Computed values

1. TiIrCoAl (No. 216), ruthenium substitutional on iridium, 1-in-8 replacement: PBEsol+DMFT largest persistent d-electron local moment in the paramagnet 0.669 Bohr magnetons, max. d-shell μ_inst 1.545 Bohr magnetons
2. ZrV₄W (No. 216), neutral vanadium vacancy, cell size N_atoms = 24: HSE06 hybrid DFT average DOS within approximately ±0.4 eV of the Fermi level 0.701 states/eV per atom